Sb2V2P3Cl3 (space group Pmm2), at 0.5 GPa by DFT (PBEsol) => longest Sb–neighbour distance in the first coordination sphere 2.691 Å, volume change -1.263 %
Ga6InSb7 (space group Imm2), -0.75% uniaxial deformation along [010] by DFT (PBEsol) => longest Sb–neighbour distance in the first coordination sphere 2.799 Å, mean transverse normal strain 0.190 %
GaIn2Sb3 (space group Imm2) by DFT (PBEsol) => longest Sb–neighbour distance in the first coordination sphere 2.812 Å
ordered Ga0.2Al0.8Sb (space group Cm), (100) biaxial strain, ε = +1.2% by DFT (PBE) => longest Sb–neighbour distance in the first coordination sphere 2.722 Å, ε_⊥ (normal to the (100) plane) -0.737 %
Sb2Se3 (space group Pnma), (100) biaxial strain, ε = +1% by PBE+D3(BJ) => longest Sb–neighbour distance in the first coordination sphere 3.145 Å, ε_⊥ (normal to the (100) plane) -0.906 %
As2In3Sb (space group Imm2), -1% uniaxial deformation along [100] by DFT (PBE) => longest Sb–neighbour distance in the first coordination sphere 2.861 Å, mean transverse normal strain 0.263 %
NbSb2 (space group C2/m), (010) biaxial strain, ε = -0.8% by DFT (r2SCAN) => longest Sb–neighbour distance in the first coordination sphere 3.040 Å, ε_⊥ (normal to the (010) plane) 0.602 %
ordered In0.25Al0.75Sb (space group Amm2), -1% uniaxial deformation along [001] by DFT (PBE) => longest Sb–neighbour distance in the first coordination sphere 2.827 Å, mean transverse normal strain 0.327 %